First-principles data

Calculations on Sn<sub>3</sub>Ge<sub>3</sub>C<sub>2</sub> in No. 160 with r2SCAN (remark: doubtful: it includes the strain energy of another functional's geometry) yield an E<sub>mix</sub> (ref. Sn<sub>3</sub>C<sub>5</sub> and Sn<sub>3</sub>Ge<sub>5</sub>, both P-43m) of 206.3 meV atom⁻¹.